hexagonal Co₅W (P6̄2m) by DFT (PBEsol) -> volume 10.9 Å³/atom
211 MAX phase vanadium aluminium carbide, Cr_{Al}, with 12.5% chromium by DFT (r2SCAN) -> density of states within about 0.4 eV of the Fermi level 0.560 states/eV per atom, spin polarisation near the Fermi level -2.42 %, net spin moment of the cell 2.023 μB, largest spin moment on one atom 3.178 μB
Rb2Te5 (C2/m), (001) surface, 15.3 Å film by hybrid DFT (HSE06) -> surface energy 0.15 J/m2
ScAsSe (I4/mmm), neutral Sc vacancy, 30-atom cell, from the pure elements by DFT (PBEsol) (remark: doubtful) -> formation energy 5.27 eV
monoclinic CGa₂La₂Ru₂ (010) surface (C2/m), 10.6 Å thin film by r²SCAN+SOC -> work function 3.53 eV
tetragonal Br₅NiRb₂ (I4mm) by MACE-MPA-0 (machine-learned potential) -> formation energy -1.20 eV/atom
hexagonal C₂N₄TaZr₅ (P6̄m2), V_{N}× (6-fold site), 48-atom supercell by DFT (r2SCAN) -> mean outward shift of the defect site's first shell of neighbours 0.052 Å, largest shift of a host atom 0.086 Å
glaserite-type NaO₈Rb₃Ru₂, V_{O}× (2-fold site), 42-site supercell, all Δμ = 0 relative to the elemental phases by MACE-MPA-0 (machine-learned potential) -> formation energy 2.20 eV
Co3IrGa4 (Pmmm) by DFT (LDA) (remark: doubtful: it includes the strain energy of another functional's geometry) -> formation energy -0.32 eV/atom
MoIr2 (Cmcm), (010) surface, 14.3 Å film by DFT (r2SCAN) -> work function 5.50 eV
scheelite-type calcium molybdenum oxide (001) surface (I4₁/a), 5.7 Å thin film by DFT (PBEsol) -> surface energy 0.44 J/m2
monoclinic CuSb₂Ti₅ (C2/c), Fe_{Cu}, sublattice concentration 1/4 by DFT (r2SCAN) -> density of states within about 0.4 eV of the Fermi level 1.065 states/eV per atom
monoclinic ordered Sn₀.₃₁₂₅Si₀.₁₈₇₅Ge₀.₅ (Pm) by PET-OMat-S (machine-learned potential) -> formation energy 0.10 eV/atom
CdGe2O5 (P-1), (010) surface, 9.9 Å film by DFT (PBEsol) -> ionization energy 6.81 eV
tetragonal Al₂InTi₃ (P4/mmm) by TM -> density of states within about 0.4 eV of the Fermi level 0.840 states/eV per atom
monoclinic AsNb₄P₇Ta₄ (Cm), Ta_{Nb}× (site 3 of 4), 32-atom supercell by DFT (LDA) -> density of states within about 0.4 eV of the Fermi level 0.217 states/eV per atom
orthorhombic GaMgRu (100) surface (Amm2), 10.5 Å thin film by r²SCAN+SOC -> work function 4.26 eV
tetragonal CaCs₂F₄ (001) surface (I4/mmm), 22.1 Å thin film by DFT (LDA) (remark: doubtful: it includes the strain energy of another functional's geometry) -> surface energy 0.24 J/m2
fluorite-type In₂Pt, Cr_{Pt}, sublattice concentration 1/8 by LDA (VWN) -> density of states within about 0.4 eV of the Fermi level 0.439 states/eV per atom, spin polarisation near the Fermi level -0.85 %, net spin moment of the cell 3.428 μB, largest spin moment on one atom 3.235 μB
BaLa2Te4 (Cmcm), neutral Ba vacancy, 28-atom cell by DFT (r2SCAN) -> mean outward shift of the defect site's first shell of neighbours -0.223 Å, largest shift of a host atom 1.034 Å
tetragonal CuLa₃N₃ (P4/mmm) by DFT (PBEsol) -> density of states within about 0.4 eV of the Fermi level 0.225 states/eV per atom
tetragonal Ag₂Pd₁₇ZnZr₄ (I4mm) by hybrid DFT (HSE06) -> density of states within about 0.4 eV of the Fermi level 0.220 states/eV per atom
orthorhombic MoW₂ (Cmcm) by mTASK -> density of states within about 0.2 eV of the Fermi level 0.402 states/eV per atom
trigonal Cl₃Li₆N (112̄0) surface (P3̄m1), 7.2 Å thin film by HSE12 -> electron affinity 1.39 eV